Calculated properties

formula	symmetry	system	method	remark	surface energy [J/m²]
BaScSi	P4/nmm, #129	(100) surface, 11.9 Å thick layer	WC	doubtful: it includes the strain energy of another functional's geometry	0.93
Hf₄IrAs	P4/mcc, #124	(101) surface, 6.3 Å thick layer	PET-OMat-S (machine-learned potential)	-	1.60
K₂MgH₄	I4/mmm, #139	(001) surface, 20.1 Å thick layer	LAK	doubtful: it includes the strain energy of another functional's geometry	0.17
Pd₄Au₃In₂	C2/m, #12	(100) surface, 8.3 Å thick layer	SevenNet-l3i5 (machine-learned potential)	-	1.10